We ran DFT-r2SCAN on Laᵢ migration in θ-alumina (path: the lowest for long-range travel along one line, charge +3) (remark: a rival form or path lies close; not checked against measurements) and found that its activation energy for migration under hydrostatic strain, volume change -1.5% is 1.811 eV, its activation energy for migration under hydrostatic strain, volume change +1.5% is 1.544 eV, its diffusion barrier at +2% equibiaxial strain in the (001) plane is 1.490 eV, its activation energy for migration with uniaxial stress along [100] giving -1% strain is 1.857 eV and its activation energy for migration with uniaxial stress along [100] giving +1% strain is 1.492 eV.